Calculated properties

| formula | symmetry | theory | mean Bader charge (Cs) [e] | mean Bader charge (Sc) [e] | mean Bader charge (Br) [e] |
|---|---|---|---|---|---|
| Cs2ScBr5 | I4mm | r2SCAN+rVV10 | 0.86 | 1.88 | -0.72 |